First-principles data

GeMgSb2 (R3m), at the lattice parameters of MgSnSb2 by DFT-LDA => density of states within about 0.2 eV of the Fermi energy 0.394 states/eV per atom, mean magnitude of the group velocity on the Fermi surface 3.535 10⁵ m/s
HgSb2Si (R3m), at the lattice parameters of PbSiSb2 by optB88-vdW => density of states within about 0.2 eV of the Fermi energy 0.806 states/eV per atom, mean magnitude of the group velocity on the Fermi surface 3.581 10⁵ m/s
Cu3Au-type MnPd3 by DFT (PBEsol) => density of states within about 0.2 eV of the Fermi energy 0.988 states/eV per atom, mean magnitude of the group velocity on the Fermi surface 3.214 10⁵ m/s, spin polarization near EF -10.48 %, maximum atom-resolved spin moment 3.877 Bohr magnetons [experimental value: MnPd3 (phase not stated): ordered moment = 4 μB (for Mn, neutron diffraction)]
Zr2VRu3Si3 (zirconium vanadium ruthenium silicide) (Amm2) by DFT (PBE) => density of states within about 0.2 eV of the Fermi energy 0.626 states/eV per atom, spin polarization near EF 21.18 %, maximum atom-resolved spin moment 1.012 Bohr magnetons
Au4Li intermetallic (R-3m), -1% (0001) biaxial strain by DFT (r2SCAN) => density of states within about 0.2 eV of the Fermi energy 0.261 states/eV per atom
MnCoAs (P4/nmm) by DFT (r2SCAN) (remark: doubtful) => density of states within about 0.2 eV of the Fermi energy 0.249 states/eV per atom, spin polarization near EF -12.74 %
AsIn3NP (P3m1), +0.75% strain applied along the [0001] axis by DFT (PBEsol) => density of states within about 0.2 eV of the Fermi energy 0.131 states/eV per atom
MnPtGe (manganese platinum germanide) (P6_3/mmc) by DFT (PBE) => density of states within about 0.2 eV of the Fermi energy 0.633 states/eV per atom, spin polarization near EF -28.48 %, maximum atom-resolved spin moment 3.530 Bohr magnetons